Relaxed structures from a DFT study of As on Ga's site near the interface of HfO2 on GaAs(110)

They can include metastable forms and reference structures, such as a clean host or a free molecule. Learned potentials proposed many of the starting structures, and made any amorphous part.

A periodic cell (As49Ga47H4Hf39O78, charge -1, net moment 1 μB), relaxed in r2SCAN:
217
Lattice="11.3358 0 0 0 12.0234 0 -0.0142 0.5917 27.5038" pbc="T T T"
Ga 8.252 2.312 0.105
As 1.258 0.117 0.314
As 6.879 4.385 0.277
Ga 2.837 2.058 0.441
As 1.331 4.058 0.433
Ga 8.727 10.396 0.497
Ga 8.506 6.156 0.609
As 7.393 8.322 0.628
Ga 2.716 10.185 0.594
As 1.313 8.116 0.734
Ga 2.627 6.054 0.806
Ga 5.968 0.259 2.119
As 9.79 2.21 2.197
As 4.54 10.326 2.155
Ga 11.319 0.265 2.394
As 4.317 2.123 2.409
Ga 5.634 4.207 2.418
Ga 11.305 4.096 2.465
As 4.31 6.257 2.52
Ga 5.747 8.271 2.474
As 9.924 6.127 2.553
As 9.983 10.248 2.572
Ga 11.247 8.169 2.724
As 2.569 10.232 3.94
As 7.075 0.177 4.345
Ga 8.498 2.166 4.319
As 1.32 0.329 4.444
Ga 2.927 2.158 4.446
As 1.468 4.143 4.41
As 7.055 4.153 4.428
Ga 2.83 6.186 4.517
Ga 8.449 6.158 4.509
As 7.091 8.203 4.51
Ga 8.491 10.224 4.503
As 1.324 8.094 4.666
As 4.152 10.178 6.334
As 9.896 2.177 6.364
Ga 0.015 4.158 6.399
Ga 5.632 12.12 6.355
Ga 11.314 0.18 6.498
As 4.269 2.139 6.479
Ga 5.655 4.158 6.454
As 9.862 6.119 6.509
As 4.274 6.183 6.501
Ga 5.627 8.246 6.489
As 9.918 10.178 6.508
Ga 11.254 8.119 6.616
Ga 8.475 2.166 8.37
As 1.443 4.176 8.391
Ga 2.86 10.19 8.409
As 7.08 12.164 8.354
Ga 2.823 2.148 8.466
As 7.038 4.15 8.481
Ga 8.451 6.147 8.497
Ga 2.846 6.184 8.502
As 1.429 8.175 8.538
As 7.072 8.185 8.479
Ga 8.511 10.175 8.51
As 1.404 12.176 8.503
As 9.958 2.188 10.342
Ga 5.65 12.169 10.334
Ga 0.045 4.184 10.374
As 4.209 2.132 10.492
Ga 5.588 4.157 10.463
As 4.239 6.199 10.538
As 9.914 6.158 10.466
Ga 0.04 8.13 10.547
Ga 5.63 8.227 10.46
As 9.978 10.146 10.518
As 4.173 10.201 10.477
Ga 0.009 12.192 10.546
As 7.257 12.175 12.206
Ga 8.48 2.265 12.257
As 1.506 4.159 12.344
As 7.012 4.182 12.447
Ga 8.37 6.203 12.368
As 7.009 8.22 12.467
Ga 8.553 10.115 12.501
Ga 2.732 10.199 12.506
Ga 2.889 2.116 12.591
As 1.441 8.107 12.59
Ga 2.954 6.135 12.662
As 1.349 12.217 12.652
Ga 5.662 12.096 13.937
As 9.996 2.325 14.216
Ga 11.307 4.485 14.16
As 9.659 6.236 14.418
Ga 11.164 8.193 14.426
As 4.145 10.225 14.431
Ga 5.684 4.155 14.531
Ga 5.639 8.242 14.521
As 4.33 2.058 14.574
Ga 11.115 12.218 14.632
As 9.775 10.188 14.691
As 4.287 6.177 14.768
H 8.943 2.374 15.303
O 1.143 5.041 15.44
O 6.495 11.69 15.594
H 6.585 8.472 15.742
O 7.023 4.13 15.957
O 0.4 8.021 16.323
O 0.081 0.725 16.518
Hf 4.368 11.942 16.618
Hf 8.327 5.622 16.735
Hf 1.563 6.26 16.822
O 8.659 7.914 17.214
O 9.07 3.832 17.308
Hf 10.239 9.083 17.33
O 6.53 6.312 17.426
Hf 7.234 11.622 17.384
O 3.084 1.202 17.477
O 5.858 1.207 17.467
O 2.734 10.765 17.483
Hf 10.393 2.342 17.642
Hf 6.926 2.878 17.62
O 3.232 7.504 17.628
O 8.532 1.325 17.696
O 2.888 4.931 17.713
O 5.093 3.793 17.846
O 5.379 10.524 17.775
O 8.984 10.678 17.821
Hf 4.636 5.959 18.003
O 0.239 5.549 18.055
Hf 1.297 12.202 18.063
O 1.082 2.483 18.202
Hf 3.212 3.035 18.384
Hf 3.708 9.308 18.476
O 8.718 5.969 18.74
O 0.078 10.435 18.673
Hf 7.419 7.588 18.923
O 10.813 0.952 19.136
O 10.627 7.959 19.058
O 5.278 7.777 19.222
O 7.247 11.814 19.493
Hf 10.549 5.956 19.644
Hf 9.32 11.719 19.609
O 7.162 3.239 19.655
O 10.423 3.481 19.676
O 2.156 9.083 19.86
O 7.693 9.296 19.873
O 1.933 0.689 19.987
O 4.35 2.155 20.036
O 4.929 5.245 19.971
O 2.26 3.761 20.054
O 4.207 10.384 20.215
Hf 0.723 2.427 20.438
Hf 0.166 9.174 20.374
Hf 6.282 10.494 20.651
O 7.252 6.841 20.822
Hf 8.783 3.414 20.93
O 8.933 1.271 20.977
Hf 5.535 3.466 20.965
O 0.673 6.405 21.042
O 10.136 10.623 21.089
Hf 3.496 0.602 21.239
O 9.409 5.306 21.224
Hf 5.262 6.802 21.264
O 3.29 7.078 21.433
Hf 2.264 5.182 21.559
O 5.427 12.118 21.616
O 10.05 8.061 21.689
Hf 3.131 9.175 21.74
O 5.298 8.837 21.867
O 0.172 1.295 22.087
O 0.892 3.712 22.113
O 7.225 4.356 22.117
O 4.116 4.304 22.237
O 1.144 8.937 22.232
O 7.545 10.872 22.336
O 2.905 1.883 22.58
Hf 8.182 6.286 22.578
O 3.054 11.071 22.564
O 5.937 2.331 22.698
O 9.337 3.009 22.849
Hf 9.204 9.591 22.753
Hf 9.677 0.906 22.869
Hf 0.211 7.269 23.074
O 5.875 6.52 23.178
O 7.743 8.286 23.335
O 1.79 5.907 23.381
Hf 6.267 12.292 23.406
O 10.004 6.065 23.6
Hf 0.949 2.436 23.753
O 10.037 11.157 23.807
Hf 5.796 8.659 23.912
O 3.539 8.799 23.92
O 7.922 1.16 24.04
Hf 4.236 3.062 23.959
Hf 7.618 3.208 24.012
O 10.256 8.609 24.196
O 5.536 10.617 24.283
O 4.606 0.982 24.492
O 7.819 5.357 24.479
O 10.716 1.465 24.616
Hf 3.417 11.416 24.551
O 1.724 12.472 24.665
O 2.438 3.232 24.83
O 4.02 5.058 24.789
O 0.2 4.235 24.884
O 5.935 3.547 25.007
Hf 5.831 5.698 25.214
O 0.889 7.287 25.167
Hf 2.048 5.27 25.297
O 0.962 9.888 25.318
Hf 9.839 5.113 25.366
Hf 11.316 11.689 25.414
O 5.688 7.638 25.564
Hf 2.56 8.556 25.663
O 8.838 3.408 25.76
Hf 10.745 8.593 26.107
O 3.418 10.33 26.265
O 3.122 6.787 26.422
O 9.771 6.786 26.564
O 10.037 10.452 26.608
H 3.875 2.631 26.784
H 6.455 8.913 26.955
As 7.131 0.756 27.433

A periodic cell (As49Ga47H4Hf39O78, charge -1, net moment 1 μB), relaxed in r2SCAN:
217
Lattice="11.3358 0 0 0 12.0234 0 -0.0142 0.5917 27.5038" pbc="T T T"
Ga 8.206 2.289 0.105
As 1.27 0.1 0.269
As 6.888 4.39 0.269
Ga 2.827 2.059 0.428
As 1.313 4.054 0.422
Ga 8.699 10.388 0.473
Ga 8.489 6.185 0.619
As 7.343 8.342 0.638
Ga 2.766 10.187 0.619
As 1.319 8.119 0.707
Ga 2.613 6.044 0.806
Ga 5.81 0.1 2.119
As 9.783 2.212 2.174
Ga 11.313 0.271 2.318
As 4.318 2.11 2.387
Ga 5.638 4.185 2.395
Ga 11.303 4.099 2.454
As 4.337 6.244 2.476
As 9.943 6.151 2.549
Ga 5.642 8.358 2.457
As 4.228 10.303 2.524
As 9.955 10.274 2.554
Ga 11.242 8.222 2.658
As 7.066 0.166 4.299
Ga 8.496 2.153 4.301
As 1.288 0.398 4.357
Ga 2.93 2.175 4.402
As 7.061 4.145 4.405
As 1.463 4.156 4.406
As 7.093 8.19 4.447
Ga 2.894 6.153 4.463
Ga 8.455 6.152 4.492
Ga 8.48 10.22 4.508
As 1.368 8.056 4.574
As 2.212 10.256 5.338
Ga 5.712 0.169 6.341
Ga 11.325 0.206 6.438
As 9.877 2.19 6.364
Ga 5.67 4.143 6.439
Ga 0.006 4.159 6.393
As 4.259 2.14 6.46
As 9.872 6.13 6.492
As 4.28 6.164 6.49
Ga 5.739 8.139 6.471
As 9.939 10.186 6.482
Ga 11.286 8.126 6.551
As 4.385 10.152 6.583
Ga 8.488 2.182 8.379
As 1.45 4.174 8.379
As 7.107 12.174 8.37
Ga 2.833 2.146 8.467
As 7.046 4.158 8.475
Ga 8.487 6.139 8.499
Ga 2.854 6.182 8.499
As 1.438 8.173 8.51
As 7.11 8.171 8.498
Ga 2.855 10.195 8.496
Ga 8.539 10.174 8.491
As 1.406 12.185 8.481
As 9.974 2.193 10.346
Ga 5.666 12.171 10.346
Ga 0.069 4.182 10.375
As 4.224 2.134 10.489
Ga 5.601 4.161 10.46
As 4.248 6.2 10.535
As 9.938 6.152 10.473
Ga 0.055 8.129 10.532
Ga 5.641 8.225 10.467
As 4.193 10.204 10.537
As 9.998 10.151 10.508
Ga 0.03 12.2 10.538
As 7.273 12.175 12.212
Ga 8.494 2.268 12.261
As 1.524 4.157 12.346
As 7.023 4.182 12.445
Ga 8.385 6.199 12.369
As 7.029 8.219 12.465
Ga 8.572 10.115 12.493
Ga 2.738 10.198 12.544
Ga 2.904 2.114 12.592
As 1.449 8.106 12.586
Ga 2.965 6.138 12.664
As 1.359 12.219 12.654
Ga 5.674 12.092 13.942
As 10.009 2.328 14.22
Ga 11.322 4.486 14.16
As 9.669 6.231 14.421
Ga 11.169 8.19 14.423
Ga 5.694 4.155 14.53
Ga 5.66 8.238 14.521
As 4.162 10.22 14.453
As 4.343 2.056 14.574
Ga 11.122 12.219 14.634
As 9.784 10.187 14.687
As 4.302 6.178 14.766
H 8.958 2.385 15.308
O 1.162 5.05 15.434
O 6.507 11.691 15.598
H 6.61 8.466 15.738
O 7.029 4.13 15.958
O 0.405 8.021 16.321
O 0.084 0.723 16.52
Hf 4.375 11.942 16.627
Hf 8.332 5.623 16.738
Hf 1.565 6.261 16.827
O 8.664 7.909 17.216
O 9.071 3.831 17.312
Hf 10.244 9.079 17.331
O 6.533 6.31 17.428
Hf 7.241 11.623 17.388
O 3.085 1.204 17.476
O 5.861 1.207 17.472
O 2.739 10.766 17.488
Hf 10.396 2.342 17.644
Hf 6.929 2.879 17.622
O 3.235 7.503 17.628
O 8.535 1.325 17.694
O 2.889 4.932 17.717
O 5.094 3.794 17.844
O 5.384 10.525 17.782
O 8.989 10.675 17.821
O 0.233 5.544 18.048
Hf 4.639 5.958 18.005
Hf 1.3 12.2 18.065
O 1.084 2.483 18.203
Hf 3.214 3.035 18.386
Hf 3.711 9.306 18.479
O 8.718 5.966 18.746
O 0.081 10.431 18.674
Hf 7.421 7.586 18.928
O 10.815 0.95 19.136
O 10.632 7.953 19.055
O 5.28 7.775 19.224
O 7.253 11.813 19.495
Hf 10.55 5.948 19.645
Hf 9.326 11.715 19.612
O 7.162 3.238 19.657
O 10.424 3.48 19.677
O 2.159 9.078 19.861
O 7.696 9.294 19.875
O 1.935 0.688 19.988
O 4.351 2.155 20.036
O 4.93 5.243 19.972
O 2.261 3.76 20.055
O 4.208 10.379 20.218
Hf 0.724 2.426 20.44
Hf 0.17 9.165 20.374
Hf 6.283 10.493 20.65
O 7.254 6.84 20.826
Hf 8.783 3.411 20.933
O 8.934 1.269 20.976
Hf 5.535 3.465 20.968
O 0.676 6.405 21.037
O 10.139 10.615 21.087
Hf 3.496 0.603 21.243
O 9.413 5.303 21.23
Hf 5.263 6.8 21.267
O 3.292 7.077 21.44
Hf 2.265 5.181 21.559
O 5.428 12.117 21.615
O 10.049 8.053 21.687
Hf 3.131 9.174 21.744
O 5.299 8.834 21.871
O 0.167 1.295 22.086
O 0.886 3.714 22.11
O 7.224 4.353 22.117
O 4.116 4.304 22.238
O 1.145 8.932 22.231
O 7.541 10.867 22.337
O 2.899 1.89 22.574
Hf 8.183 6.281 22.584
O 3.057 11.071 22.566
O 5.931 2.329 22.701
Hf 9.203 9.588 22.748
Hf 9.671 0.904 22.871
O 9.332 3.006 22.852
Hf 0.207 7.264 23.074
O 5.877 6.517 23.18
O 7.746 8.281 23.341
O 1.784 5.902 23.379
Hf 6.262 12.288 23.408
O 9.998 6.065 23.616
Hf 0.94 2.437 23.75
O 10.032 11.154 23.801
Hf 5.799 8.658 23.914
O 3.539 8.812 23.926
O 7.916 1.155 24.041
Hf 4.228 3.059 23.961
Hf 7.611 3.202 24.014
O 10.264 8.612 24.188
O 5.536 10.614 24.288
O 4.593 0.974 24.487
O 7.815 5.348 24.483
O 10.713 1.461 24.615
Hf 3.411 11.403 24.559
O 1.725 12.472 24.649
O 2.428 3.234 24.826
O 4.013 5.056 24.787
O 0.186 4.235 24.887
O 5.927 3.543 25.01
Hf 5.823 5.694 25.213
O 0.891 7.287 25.166
Hf 2.039 5.271 25.296
O 0.979 9.892 25.304
Hf 9.825 5.106 25.383
Hf -0.014 11.684 25.405
O 5.676 7.634 25.563
Hf 2.567 8.558 25.673
O 8.823 3.393 25.767
Hf 10.748 8.589 26.099
O 3.441 10.326 26.29
O 3.115 6.78 26.422
O 9.749 6.804 26.564
O 10.037 10.444 26.599
H 3.868 2.65 26.772
H 6.448 8.923 26.932
As 7.064 0.72 27.452

A periodic cell (As49Ga47H4Hf39O78), relaxed in r2SCAN:
217
Lattice="11.3358 0 0 0 12.0234 0 -0.0142 0.5917 27.5038" pbc="T T T"
Ga 8.234 2.288 0.101
As 1.248 0.127 0.289
As 6.897 4.379 0.287
Ga 2.84 2.069 0.436
As 1.323 4.052 0.434
Ga 8.704 10.376 0.486
Ga 8.496 6.174 0.631
Ga 2.592 10.143 0.57
As 1.263 8.069 0.729
As 7.325 8.33 0.65
Ga 2.634 6.04 0.8
Ga 5.906 0.219 2.13
As 9.822 2.178 2.202
As 4.384 10.24 2.257
Ga 11.325 0.198 2.364
As 4.298 2.131 2.414
Ga 5.652 4.191 2.413
Ga 11.297 4.101 2.459
As 4.288 6.207 2.539
Ga 5.715 8.189 2.529
As 9.949 6.151 2.557
As 9.974 10.207 2.551
Ga 11.321 8.17 2.808
As 7.084 0.168 4.344
Ga 8.515 2.156 4.305
As 1.392 0.286 4.421
Ga 2.89 2.267 4.445
As 7.071 4.142 4.421
As 1.442 4.231 4.408
As 3.659 11.322 4.368
Ga 8.48 6.134 4.502
Ga 2.755 6.313 4.506
As 7.13 8.194 4.501
Ga 8.517 10.234 4.503
As 1.576 8.424 4.58
As 9.946 2.161 6.329
Ga 5.741 0.191 6.422
Ga 0.02 4.173 6.4
Ga 5.673 4.173 6.448
Ga 0.054 8.134 6.433
As 4.273 2.169 6.475
As 4.252 6.171 6.469
As 9.919 6.162 6.474
Ga 5.684 8.147 6.46
As 9.949 10.145 6.492
As 4.292 10.194 6.483
Ga 0.001 12.157 6.491
Ga 8.542 2.194 8.36
As 1.458 4.19 8.384
As 7.088 4.175 8.448
As 7.158 12.196 8.405
As 1.408 0.186 8.502
Ga 2.849 2.174 8.473
Ga 2.872 6.197 8.501
Ga 8.5 6.184 8.464
As 1.41 8.156 8.492
As 7.084 8.204 8.476
Ga 2.773 10.187 8.46
Ga 8.553 10.175 8.502
As 9.984 2.21 10.346
Ga 5.676 12.19 10.349
Ga 0.069 4.204 10.373
Ga 5.633 4.17 10.444
As 4.238 2.151 10.488
As 4.262 6.199 10.529
As 9.924 6.171 10.457
Ga 0.052 8.134 10.53
Ga 5.642 8.226 10.46
As 4.199 10.212 10.45
As 9.996 10.153 10.516
Ga 0.014 12.205 10.553
As 7.275 12.184 12.217
Ga 8.494 2.278 12.257
As 1.522 4.173 12.339
As 7.028 4.192 12.443
Ga 8.383 6.213 12.364
As 7.022 8.23 12.459
Ga 8.567 10.122 12.501
Ga 2.737 10.208 12.489
Ga 2.905 2.131 12.586
As 1.456 8.112 12.569
As 1.365 12.23 12.643
Ga 2.973 6.143 12.659
Ga 5.668 12.108 13.937
As 10.015 2.335 14.209
Ga 11.319 4.496 14.155
As 9.668 6.242 14.413
Ga 11.178 8.197 14.417
As 4.153 10.231 14.407
Ga 5.691 4.163 14.528
Ga 5.647 8.25 14.514
As 4.336 2.068 14.572
Ga 11.123 12.224 14.63
As 9.79 10.191 14.682
As 4.298 6.186 14.76
H 8.963 2.389 15.296
O 1.157 5.054 15.431
O 6.487 11.689 15.595
H 6.597 8.482 15.731
O 7.023 4.133 15.955
O 0.404 8.023 16.316
O 0.082 0.726 16.515
Hf 4.368 11.94 16.617
Hf 8.328 5.625 16.736
Hf 1.563 6.261 16.826
O 8.661 7.905 17.214
O 9.066 3.831 17.308
Hf 10.241 9.076 17.329
O 6.529 6.312 17.431
Hf 7.233 11.624 17.383
O 3.084 1.201 17.475
O 5.854 1.207 17.467
O 2.733 10.762 17.478
Hf 10.391 2.343 17.643
Hf 6.924 2.879 17.619
O 3.235 7.502 17.631
O 8.531 1.323 17.69
O 2.887 4.93 17.713
O 5.375 10.522 17.774
O 8.979 10.669 17.814
O 5.092 3.795 17.851
O 0.231 5.543 18.047
Hf 4.636 5.956 18.011
Hf 1.297 12.201 18.061
O 1.082 2.479 18.202
Hf 3.211 3.033 18.384
Hf 3.706 9.308 18.477
O 8.716 5.965 18.746
O 0.069 10.433 18.674
Hf 7.421 7.585 18.929
O 10.811 0.949 19.133
O 10.632 7.951 19.053
O 5.278 7.775 19.233
O 7.249 11.806 19.491
Hf 10.548 5.945 19.643
Hf 9.325 11.708 19.601
O 7.157 3.235 19.657
O 10.42 3.476 19.675
O 2.155 9.081 19.864
O 7.697 9.29 19.886
O 1.932 0.683 19.988
O 4.346 2.151 20.042
O 4.915 5.242 19.982
O 2.256 3.758 20.055
O 4.204 10.38 20.219
Hf 0.721 2.421 20.437
Hf 0.165 9.167 20.372
Hf 6.279 10.492 20.65
O 7.25 6.833 20.828
Hf 8.779 3.405 20.928
O 8.93 1.263 20.972
Hf 5.529 3.462 20.969
O 0.672 6.397 21.042
O 10.132 10.615 21.087
Hf 3.492 0.598 21.244
O 9.409 5.295 21.23
Hf 5.259 6.806 21.265
O 3.287 7.077 21.453
Hf 2.266 5.174 21.56
O 5.425 12.112 21.621
O 10.046 8.047 21.683
Hf 3.124 9.174 21.743
O 5.291 8.836 21.881
O 0.163 1.288 22.085
O 0.887 3.707 22.114
O 7.219 4.345 22.119
O 4.108 4.287 22.246
O 1.14 8.93 22.235
O 7.535 10.861 22.343
O 2.89 1.877 22.584
Hf 8.179 6.27 22.579
O 3.056 11.067 22.573
O 5.931 2.322 22.71
Hf 9.197 9.581 22.741
Hf 9.666 0.9 22.862
O 9.325 2.998 22.852
Hf 0.205 7.257 23.066
O 5.87 6.511 23.184
O 7.743 8.273 23.341
O 1.781 5.898 23.383
Hf 6.259 12.277 23.413
O 9.995 6.061 23.615
Hf 0.942 2.427 23.746
O 10.032 11.148 23.799
Hf 5.803 8.655 23.918
O 3.532 8.83 23.949
O 7.913 1.145 24.047
Hf 4.224 3.046 23.964
Hf 7.6 3.191 24.006
O 10.257 8.607 24.183
O 5.54 10.607 24.314
O 4.586 0.959 24.493
O 7.813 5.334 24.482
O 10.711 1.455 24.614
Hf 3.41 11.385 24.565
O 1.718 12.448 24.668
O 2.424 3.219 24.838
O 4.009 5.045 24.789
O 0.183 4.23 24.893
O 5.924 3.534 25.018
Hf 5.82 5.687 25.202
O 0.883 7.28 25.172
Hf 2.034 5.256 25.291
O 0.961 9.881 25.333
Hf 9.819 5.102 25.377
Hf 11.301 11.676 25.395
O 5.687 7.626 25.568
Hf 2.552 8.54 25.676
O 8.824 3.386 25.78
Hf 10.73 8.581 26.092
O 3.41 10.32 26.326
O 3.119 6.771 26.423
O 9.733 6.796 26.568
O 10.009 10.436 26.599
H 3.878 2.618 26.783
H 6.394 8.889 26.971
As 7.085 0.724 27.448

A periodic cell (As49Ga47H4Hf39O78), relaxed in r2SCAN:
217
Lattice="11.3358 0 0 0 12.0234 0 -0.0142 0.5917 27.5038" pbc="T T T"
Ga 8.23 2.267 0.089
As 1.288 0.086 0.279
As 6.923 4.374 0.279
Ga 2.828 2.054 0.43
As 1.318 4.045 0.422
Ga 8.704 10.376 0.455
Ga 8.515 6.178 0.618
As 7.355 8.328 0.631
Ga 2.782 10.172 0.608
As 1.326 8.113 0.707
Ga 2.614 6.037 0.798
Ga 5.814 0.09 2.107
As 9.829 2.178 2.199
Ga 0.017 0.211 2.336
As 4.331 2.104 2.382
Ga 11.314 4.092 2.446
Ga 5.656 4.179 2.387
Ga 5.65 8.354 2.437
As 4.349 6.236 2.459
As 4.235 10.294 2.517
As 9.961 6.149 2.561
Ga 11.242 8.233 2.634
As 9.94 10.265 2.556
As 7.066 0.171 4.288
Ga 8.5 2.153 4.29
As 1.372 0.292 4.429
Ga 2.979 2.169 4.412
As 1.462 4.141 4.405
As 7.068 4.147 4.401
As 7.087 8.195 4.436
Ga 2.929 6.14 4.454
Ga 8.454 6.158 4.484
Ga 8.472 10.224 4.514
As 1.393 8.084 4.559
As 2.055 10.228 5.552
Ga 5.703 0.213 6.314
As 9.866 2.218 6.358
Ga 0.015 4.173 6.4
Ga 5.689 4.162 6.438
Ga 5.698 8.151 6.432
Ga 11.286 0.241 6.488
As 4.262 2.173 6.481
As 9.871 6.136 6.481
As 4.273 6.166 6.494
As 4.307 10.198 6.521
As 9.928 10.196 6.488
Ga 11.275 8.128 6.56
Ga 8.474 2.185 8.379
As 1.443 4.186 8.386
As 7.082 12.171 8.356
As 1.394 0.182 8.508
Ga 2.827 2.163 8.486
As 7.05 4.171 8.473
Ga 2.849 6.19 8.509
Ga 8.47 6.169 8.485
As 1.431 8.181 8.518
As 7.07 8.203 8.471
Ga 2.846 10.212 8.543
Ga 8.527 10.184 8.499
As 9.956 2.2 10.343
Ga 0.045 4.196 10.372
Ga 5.663 12.192 10.353
As 4.221 2.15 10.496
Ga 5.6 4.174 10.462
As 4.243 6.208 10.533
As 9.915 6.172 10.46
Ga 0.04 8.141 10.54
Ga 5.636 8.228 10.469
As 4.202 10.217 10.549
As 9.982 10.16 10.509
Ga 0.009 12.21 10.56
As 7.268 12.186 12.213
Ga 8.484 2.28 12.265
As 1.506 4.168 12.336
As 7.016 4.193 12.446
Ga 8.376 6.21 12.37
As 7.021 8.227 12.462
Ga 8.561 10.123 12.501
Ga 2.719 10.208 12.547
Ga 2.893 2.129 12.599
As 1.44 8.114 12.581
Ga 2.954 6.143 12.663
As 1.349 12.232 12.659
Ga 5.663 12.103 13.942
As 10.002 2.337 14.214
Ga 11.312 4.494 14.158
As 9.663 6.24 14.415
Ga 11.163 8.196 14.425
As 4.155 10.226 14.442
Ga 5.686 4.164 14.535
Ga 5.645 8.242 14.516
As 4.333 2.067 14.575
Ga 11.108 12.227 14.641
As 9.776 10.193 14.684
As 4.289 6.185 14.757
H 8.948 2.4 15.299
O 1.158 5.056 15.425
O 6.494 11.693 15.595
H 6.605 8.467 15.726
O 7.023 4.135 15.953
O 0.402 8.024 16.314
O 0.081 0.727 16.516
Hf 4.374 11.94 16.63
Hf 8.328 5.628 16.738
Hf 1.566 6.261 16.823
O 8.663 7.906 17.213
O 9.067 3.833 17.308
Hf 10.243 9.076 17.334
O 6.53 6.313 17.428
Hf 7.243 11.627 17.383
O 3.084 1.202 17.473
O 5.859 1.208 17.47
O 2.739 10.764 17.487
Hf 10.394 2.346 17.647
Hf 6.929 2.88 17.619
O 3.237 7.501 17.629
O 8.534 1.326 17.684
O 2.89 4.93 17.71
O 5.095 3.796 17.847
O 5.384 10.524 17.78
O 8.989 10.674 17.814
O 0.232 5.543 18.042
Hf 4.639 5.956 18.013
Hf 1.298 12.201 18.062
O 1.084 2.479 18.201
Hf 3.214 3.033 18.382
Hf 3.711 9.305 18.479
O 8.718 5.966 18.745
O 0.077 10.431 18.675
Hf 7.423 7.587 18.93
O 10.814 0.948 19.133
O 10.634 7.951 19.053
O 5.282 7.775 19.229
O 7.256 11.81 19.489
Hf 10.552 5.945 19.641
Hf 9.329 11.707 19.608
O 7.164 3.235 19.655
O 10.425 3.476 19.672
O 2.161 9.077 19.861
O 7.704 9.294 19.878
O 1.936 0.685 19.986
O 4.351 2.151 20.036
O 4.927 5.241 19.976
O 2.261 3.758 20.051
O 4.209 10.38 20.219
Hf 0.726 2.422 20.438
Hf 0.172 9.164 20.373
Hf 6.285 10.492 20.646
O 7.256 6.836 20.826
Hf 8.785 3.406 20.93
O 8.938 1.264 20.974
Hf 5.537 3.46 20.965
O 0.678 6.399 21.036
O 10.142 10.613 21.088
Hf 3.498 0.596 21.24
O 9.417 5.297 21.228
Hf 5.266 6.8 21.267
O 3.295 7.074 21.441
Hf 2.271 5.176 21.554
O 5.433 12.116 21.613
O 10.052 8.048 21.684
Hf 3.134 9.171 21.742
O 5.303 8.832 21.872
O 0.173 1.29 22.086
O 0.895 3.708 22.11
O 7.227 4.349 22.116
O 4.118 4.295 22.239
O 1.148 8.929 22.232
O 7.545 10.864 22.336
O 2.905 1.879 22.58
Hf 8.19 6.274 22.579
O 3.064 11.067 22.57
O 5.941 2.326 22.704
Hf 9.205 9.584 22.743
Hf 9.677 0.901 22.866
O 9.335 3.001 22.852
Hf 0.212 7.258 23.065
O 5.882 6.51 23.183
O 7.75 8.275 23.34
O 1.79 5.898 23.377
Hf 6.269 12.282 23.405
O 10.005 6.06 23.614
Hf 0.95 2.43 23.748
O 10.04 11.149 23.801
Hf 5.807 8.656 23.913
O 3.546 8.803 23.924
O 7.922 1.149 24.043
Hf 4.234 3.054 23.959
Hf 7.61 3.194 24.005
O 10.265 8.606 24.185
O 5.542 10.61 24.291
O 4.603 0.971 24.491
O 7.824 5.337 24.481
O 10.72 1.455 24.614
Hf 3.422 11.403 24.558
O 1.731 12.465 24.662
O 2.435 3.227 24.831
O 4.019 5.054 24.786
O 0.194 4.23 24.887
O 5.932 3.54 25.014
Hf 5.831 5.691 25.2
O 0.896 7.282 25.164
Hf 2.045 5.265 25.287
O 0.983 9.883 25.308
Hf 9.831 5.098 25.376
Hf -0.013 11.678 25.396
O 5.683 7.629 25.564
Hf 2.574 8.55 25.66
O 8.832 3.382 25.773
Hf 10.756 8.581 26.087
O 3.447 10.316 26.29
O 3.116 6.776 26.425
O 9.76 6.792 26.567
O 10.041 10.438 26.601
H 3.876 2.644 26.785
H 6.465 8.898 26.922
As 7.072 0.709 27.447
